Computed values

Crystal, Space group, Case, Method, Remark, Result
Al₂MnV (110) surface, F4̄3m, 12.4 Å film, r2SCAN+rVV10, doubtful, theoretical electronic band gap 0.0 eV
LaO₈Sc₂Y, Cm, -, SevenNet-0 (machine-learned potential), -, transverse wave speed c_T in a polycrystalline solid 2.821 km s⁻¹; θ_D from the mean sound velocity 405.6 K
Bi₂CuFeO₆, R3, "V_O (q = 0) (3-fold site), 40-atom cell", PBEsol, not the ground state, net μ_spin per cell 12.01 μ_B; largest local spin magnetic moment μ_spin 2.749 μ_B
vanadium(III) oxyfluoride (001) surface, P4₁2₁2, 6.1 Å film, HSE06, -, electron affinity χ 3.2 eV